According to r²SCAN, a neutral O vacancy (V_O) in willemite (Zn2SiO4) has a change in total cell magnetization due to one vacancy of 0.00 μ_B.